alpha-cesium lead chloride, +1% biaxial strain in the (001) plane / AM05 / ΔE vs. the undeformed cell 0.979 meV per atom / average in-plane normal stress (+ tensile, − compressive) 0.535 GPa
Au2Pb (Fd-3m), -1.5% biaxial strain in the (001) plane, other dimensions held / EAM (force field) / ΔE vs. the undeformed cell 7.019 meV per atom / average in-plane normal stress (+ tensile, − compressive) -3.698 GPa
Ge5Se7 (C2/m), +3% uniaxial strain along [100] / SevenNet-0 (machine-learned potential) / ΔE vs. the undeformed cell 1.826 meV per atom / applied uniaxial stress (σ > 0 for tension) 0.611 GPa
Sn5STe4 (R-3m), +2% biaxial strain in the (10-10) plane, other dimensions held / r²SCAN / ΔE vs. the undeformed cell 7.771 meV per atom / average in-plane normal stress (+ tensile, − compressive) 1.974 GPa
Cu2CdSiSe2Te2 (Fmm2), -1.5% biaxial strain in the (100) plane / PBEsol / ΔE vs. the undeformed cell 3.938 meV per atom / average in-plane normal stress (+ tensile, − compressive) -1.565 GPa
Ga2Al2NP3 (Cm), +2% biaxial strain in the (100) plane, other dimensions held / PET-OMat-S (machine-learned potential) / ΔE vs. the undeformed cell 9.786 meV per atom / average in-plane normal stress (+ tensile, − compressive) 4.209 GPa
kotulskite (palladium monotelluride) (P63/mmc), +1.5% shear strain between [1-100] and [0001] / SevenNet-0 (machine-learned potential) / ΔE vs. the undeformed cell 0.171 meV per atom / shear stress σs 0.161 GPa
Mg4Sn3GeAs8 (P1), +2% uniaxial strain along [001] / PET-OMat-S (machine-learned potential) / ΔE vs. the undeformed cell 1.800 meV per atom / applied uniaxial stress (σ > 0 for tension) 1.040 GPa